Simulation summary

| Compound | Space group | Case | Method | Remark | Result |
|---|---|---|---|---|---|
| Be1 F2 (010) | C2/m, no. 12 | - | r²SCAN+rVV10 | - | γ_surf 0.3 J m-2 |
| Rb4NaVWO4F8 | Cm | - | derived from HSE06, and from the study of self-trapping (r²SCAN+rVV10, with the carrier's self-interaction removed), with any spin-orbit correction | - | calculated conduction band minimum relative to the small hole polaron level, with any spin-orbit correction to Eg 2.15 eV |
| CsLaAu2Bi2 | P63/mmc | (0001) surface | r2SCAN meta-GGA | - | work function φ 1.1 eV |
| O3 Rb2 Sn1 | Cmcm, no. 63 | - | HSE06 hybrid DFT | - | mean atomic volume 19 Å^3/atom |
| ScPt5Si | P4/mmm | (111) surface | DFT (PBEsol) | - | work function φ 5.0 eV |
| S2 Se1 Zn3 | I-4m2, no. 119 | - | r2SCAN meta-GGA | - | donor level depth EC − ED (hydrogenic model) 31.9 meV; donor Bohr radius 25.3 Å; static permittivity εs in the screened Coulomb potential of a point charge 8.9 |
| As4 Se15 Tb14 | P1, no. 1 | - | r²SCAN+rVV10 | - | mean atomic volume 28 Å^3/atom |
| Ga2 Mg29 Te32 (101) | P-42m, no. 111 | - | r²SCAN+rVV10 | may be polar | γ_surf 0.6 J m-2 |